First-principles data

Calculations on an O vacancy with added 2 H near the interface of amorphous HfO2 on amorphous InGa3Zn2O8 (1.4 Å into the amorphous InGa3Zn2O8 from interface 1) with HSE (remark: one site in one model; one charge is only metastable; the glass itself may hold the carrier; the passivant doesn't stay bonded at the defect; includes a wider rearrangement of the stack; this method missed its lab check) yield a (+4/+2) charge transition level above the VBM of amorphous InGa₃Zn₂O₈ of 3.21 eV.
With HISS, we obtain for an O vacancy with added N near the interface of amorphous Al2O3 on amorphous InGa3Zn2O8 (4.9 Å into the amorphous InGa3Zn2O8 from interface 1) (remark: one site in one model; the same calculation in HSE06 missed its lab check) a (+1/0) charge transition level above the VBM of amorphous InGa₃Zn₂O₈ of 2.39 eV.